In5P3As2 in R3m by DFT (PBE) => enthalpy of formation -0.2 eV atom⁻¹
CuZnO2 in Pmc2_1, No. 26 by SevenNet-l3i5 (machine-learned potential) => enthalpy of formation -0.9 eV atom⁻¹
Li2BaI4 in P-42m, No. 111 by DFT (PBE) => enthalpy of formation -1.5 eV atom⁻¹
GaAl in R-3m, No. 166 by DFT (PBEsol) => enthalpy of formation 0.0 eV atom⁻¹
HfZr2TiSi4 in Pm, No. 6 by MACE-MPA-0 (machine-learned potential) => enthalpy of formation -0.9 eV atom⁻¹
ThCu2Si2 in P4/nmm, No. 129 by DFT (PBEsol) => enthalpy of formation -0.6 eV atom⁻¹
AuInSn2 in P-3m1 by DFT (PBEsol) => enthalpy of formation -0.1 eV atom⁻¹
Li2AuBi in F-43m, No. 216 by DFT (PBEsol) => enthalpy of formation -0.5 eV atom⁻¹